Calculated properties

r2SCAN run on YRu₂Si₂ (103) in I4/mmm, terminated by Ru over Si finished: mean in-plane tensile surface stress = 0.9 N/m
r²SCAN+rVV10 run on ordered Y₃SiTe₀.₅Se₁.₅ (001) in C2/m, terminated by half a layer of Te over Y finished: mean in-plane tensile surface stress = 0.8 N/m